Computed values

formula  space group  method  result
La2Rh3CuGa4  P-4m2  r2SCAN  N(EF) 0.67 per eV per atom
RuLiO4  Cmcm  r2SCAN  ΔHf -1.17 eV atom⁻¹